First-principles data

## K₂₆Si₆O₂₅ (P3), Oᵢ
r2SCAN meta-GGA results
single-atom oxygen binding energy in the host: 0.98 eV
ΔV on adding one O atom: 5.9 Å3
net cell magnetic moment change ΔM for one added O atom: 0.00 μB

## Rb₂CdSiO₄ (C222₁), Oᵢ
r2SCAN meta-GGA results
single-atom oxygen binding energy in the host: -0.76 eV
ΔV on adding one O atom: 17.2 Å3
net cell magnetic moment change ΔM for one added O atom: 0.00 μB

## cesium metazirconate (Cs₂ZrO₃) (Cmc2₁), Oᵢ
r2SCAN meta-GGA results
single-atom oxygen binding energy in the host: 0.08 eV
ΔV on adding one O atom: 9.5 Å3
net cell magnetic moment change ΔM for one added O atom: 0.00 μB

## KNaZnO₂ (C2/c), Oᵢ
r2SCAN meta-GGA results
single-atom oxygen binding energy in the host: 0.00 eV
ΔV on adding one O atom: 11.6 Å3
net cell magnetic moment change ΔM for one added O atom: 0.00 μB

## rhombohedral perovskite potassium metaniobate, Oᵢ
r2SCAN meta-GGA results
single-atom oxygen binding energy in the host: -1.51 eV
ΔV on adding one O atom: 11.4 Å3
net cell magnetic moment change ΔM for one added O atom: 0.00 μB

## Ba2DyCu3O6 (P4/mmm), interstitial O
r2SCAN meta-GGA results
remark: 4f moments left out
single-atom oxygen binding energy in the host: 1.12 eV
ΔV on adding one O atom: 0.2 Å3
net cell magnetic moment change ΔM for one added O atom: 0.00 μB
unsigned volume change induced by one extra oxygen atom: 0.2 Å3

## K6Gd4O9 (C2/m), interstitial O
r2SCAN meta-GGA results
single-atom oxygen binding energy in the host: 0.06 eV
ΔV on adding one O atom: 31.1 Å3
net cell magnetic moment change ΔM for one added O atom: 0.00 μB

## Cs₃Gd(PO₄)₂ (P2₁), Oᵢ
r2SCAN meta-GGA results
single-atom oxygen binding energy in the host: -1.06 eV
ΔV on adding one O atom: 10.0 Å3
net cell magnetic moment change ΔM for one added O atom: 0.00 μB

## Hg-1201 (Ba₂CuHgO₄) (P4/mmm), Oᵢ
r2SCAN meta-GGA results
single-atom oxygen binding energy in the host: -0.73 eV
ΔV on adding one O atom: -12.6 Å3
net cell magnetic moment change ΔM for one added O atom: 0.00 μB
unsigned volume change induced by one extra oxygen atom: 12.6 Å3

## A15 Nb₃Os (Pm3̄n), Oᵢ
r2SCAN meta-GGA results
single-atom oxygen binding energy in the host: 1.60 eV
ΔV on adding one O atom: 8.6 Å3
net cell magnetic moment change ΔM for one added O atom: 0.00 μB

## Nb₅GaSn₂ (I4/mcm), Oᵢ
r2SCAN meta-GGA results
single-atom oxygen binding energy in the host: 2.73 eV
ΔV on adding one O atom: 7.6 Å3
net cell magnetic moment change ΔM for one added O atom: 0.00 μB

## Nb₃Ru (P4/mmm), Oᵢ
r2SCAN meta-GGA results
single-atom oxygen binding energy in the host: 2.53 eV
ΔV on adding one O atom: 7.4 Å3
net cell magnetic moment change ΔM for one added O atom: 0.00 μB

## barium zinc oxide (BaZnO₂) (P3₁21), Oᵢ
r2SCAN meta-GGA results
single-atom oxygen binding energy in the host: -0.19 eV
ΔV on adding one O atom: 11.3 Å3
net cell magnetic moment change ΔM for one added O atom: 0.00 μB

## BaLa₂ZnO₅ (I4/mcm), Oᵢ
r2SCAN meta-GGA results
single-atom oxygen binding energy in the host: -0.69 eV
ΔV on adding one O atom: 9.6 Å3
net cell magnetic moment change ΔM for one added O atom: 0.00 μB

## Rb₅GdO₄ (Pmmn), Oᵢ
r2SCAN meta-GGA results
single-atom oxygen binding energy in the host: 0.68 eV
ΔV on adding one O atom: 3.9 Å3
net cell magnetic moment change ΔM for one added O atom: 0.00 μB

## Rb₆Na₂Nb₂O₉ (P1̄), Oᵢ
DFT-LDA results
single-atom oxygen binding energy in the host: 1.41 eV
ΔV on adding one O atom: -6.4 Å3
net cell magnetic moment change ΔM for one added O atom: 0.00 μB